Calculated properties

* RuAl [Pm-3m], F at a vacancy of Ru near Ru on Al's site: PBEsol + defect scattering theory (remark: not checked against measurements; it's magnetic in only some functionals) residual resistivity per atomic percent in the dilute limit 14.6 μΩ cm per at.%
* subsurface H_i beneath Si/Ti-terminated Ti5Si3(0001), 2.1 H nm⁻², minimum-energy subsurface site no deeper than 2.15 Å: rev-vdW-DF2 (remark: this method missed its lab check on pure metals) energy change per hydrogen atom absorbed from H2 gas (negative if energy is released) -0.58 eV, energy relative to adsorbed H 0.77 eV
* diamond cubic silicon, Au substitutional paired with an In substitutional, charge +1, spin 1/2, about Cs symmetry, nucleus: Si with 4 Si at 2.35 to 2.36 Å, 3.73 Å from the atom with the most spin, mean of 2 alike: PBEsol on HSE06 geometries (remark: the isotropic part lacks core polarization) ²⁹Si isotropic hyperfine coupling constant -11.1 MHz, b(²⁹Si) (A∥ = a + 2b) -3.50 MHz
* InGaZnO4 [P2/m], Co on Ga's site, Ga and Zn ordered in rows, charge -1, spin 3/2, about Cs symmetry, nucleus: In with 6 O at 2.15 to 2.22 Å, 3.6 Å from the atom with the most spin, mean of 2 alike: DD-PBE0 on HSE06 geometries ¹¹⁵In nuclear quadrupole coupling constant 159 MHz, spin density integrated over the atom's Voronoi cell 0.001 electrons
* β-Si3N4(0001) (NH2: 6.0 nm⁻², NH: 6.0 nm⁻²), band of the C-C stretch of CH3 bonded to C (mixed with the N-C stretch of CH3 bonded to N; one mode per cell) at the reacting site after the step N-Hf(NH2)(NEtMe)2* + NH3 → N-Hf(NH2)2(NEtMe)* + HNEtMe (earlier: Hf(NEtMe)4 binds at N-H and loses NEtMe as HNEtMe, then NH3 replaces the grafted group's NEtMe with NH2, releasing HNEtMe), 1.5 nm² supercell: r²SCAN+rVV10 (remark: the product may have lower forms) bond length averaged over the stretching bonds 1.517 Å, longitudinal Cartesian force constant between the bonded atoms 19.2 eV/Å², relative contribution of the named vibration to the band 40 %
* ligand redistribution SnH2Cl2(g) + BH3(g) → SnH3Cl(g) + BH2Cl(g): CCSD(T)//ωB97X-D3(BJ) (remark: not checked against measurements) ΔH_rxn at 298 K -12.9 kJ/mol
* monoclinic zirconia, Sr dopant on a Zr site paired with a Ta dopant on a Zr site, 0 charge state, S = 1/2, symmetry close to C1: PBEsol on HSE06 geometries (remark: this charge is never the stable one) summed spin population Σρ(O) 1.00 electrons, summed spin population Σρ(Sr) 0.02 electrons, summed spin population Σρ(Ta) 0.00 electrons, summed spin population Σρ(Zr) -0.02 electrons
* additional Br atom in a-Ta36Si14N50, in one cell, at the highest saddle of the easiest endless path, with nearby atoms Si 2.23, Si 2.27, Ta 2.72, Ta 2.88, Ta 3.35, Ta 3.38, Ta 3.40 Å away, without zero-point energy: r²SCAN (remark: not checked against measurements; a most stable site has a host atom moved to another place, and a lower one may have been missed; one hop may have a higher saddle; an unconverged hop may be higher; for H in metallic glasses such barriers are mostly above the measured ones; a learned potential made the glass) activation barrier for diffusion 4.61 eV
* CH(CH2CH3)CH2CH2CH2CH2 ring adsorbed on Ir(100): r²SCAN+rVV10//rev-vdW-DF2 (remark: the same calculation in rev-vdW-DF2 missed its lab check) binding energy to the surface (negative if bound) -1.14 eV, formation energy ΔEf with respect to gaseous CH4 and H2 4.13 eV
* one O2 molecule on suspended single-layer hexagonal BN containing a triangular four-atom vacancy, one N and its three neighbours removed, with 6 edge atoms each passivated by a single H: RPBE-D3(0) on r²SCAN+rVV10 geometries (remark: r2SCAN+rVV10 missed its lab check on the few such cases measured) physisorption energy E_phys (negative if exothermic) -0.119 eV
* alpha-quartz germanium dioxide, N dopant on an O site, spin state with total moment 2 μB for defect charge +1 and 1 μB for defect charge 0: HSE (remark: the same atoms are lower as another defect; from an extrapolated curve; such barriers missed their lab check, and real ones can be far lower) classical barrier to electron trapping by the defect in charge state +1, from configuration-coordinate curves 0.82 eV, classical thermal barrier for hole capture from the 1D configuration-coordinate model, starting charge state 0 0.00 eV
* iodine adatom on PF3-precovered ruthenium (0001) (2.9 × 10¹⁴ PF3 per cm²), 1.02 nm² surface supercell: rev-vdW-DF2 net charge of the adsorbed species by Bader analysis -0.08 e, change in work function due to adsorption -0.27 eV, maximum harmonic vibrational wavenumber of the adsorbate 135 cm⁻¹
* bare TiN(100), ordered monolayer of the phosphonic acid C11H26NO3P (R-PO(OH)2 → RPO3H* + ½ H2, R = 11-aminoundecyl), 3.2 molecules per nm², 2 per cell: BEEF-vdW on rev-vdW-DF2 geometries (remark: not checked against measurements) energy of reaction per attached molecule starting from the unfunctionalised substrate and the gas (negative if downhill) -3.34 eV, WF of the uncoated surface 3.14 eV
* TaN [P-6m2], Cl trapped at a vacancy of N, Cl next to 6 Ta and 8 N: r²SCAN (remark: not checked against measurements; the small cell strains the interstitial, raising its energy) binding energy Eb between the vacancy and the Cl interstitial (zero-point vibrations omitted, positive if binding is favourable) 8.56 eV, binding energy Eb between the vacancy and the Cl interstitial (zero-point vibrations included, positive if binding is favourable) 8.56 eV
* clean Ge(001)-(2×1) apart from the reaction site, reaction SiH3* → SiH2* + H* (decomposition of an adsorbed fragment; the group's H moves to a surface Ge atom that is three or more bonds from its site, and its Si atom bonds to a surface Ge atom that is two bonds from its site) at the two atoms of one dimer (Ge-SiH3 and Sn-H), surface cell area 2.56 nm²: r²SCAN+rVV10 (remark: not checked against measurements; a bare dimer is flat rather than buckled in some state) reaction energy ΔE 0.22 eV, E_rxn to the product, at the best site located -0.20 eV
* monoclinic hafnium oxide, Pd dopant on a Hf site, charge -1, spin 1/2, about C1 symmetry, nucleus: O with 1 Pd at 1.97 Å and 2 Hf at 2.05 to 2.07 Å, 1.97 Å from the atom with the most spin: r²SCAN on HSE06 geometries ¹⁷O quadrupole coupling constant -6.40 MHz, spin density integrated over the atom's Voronoi cell 0.012 electrons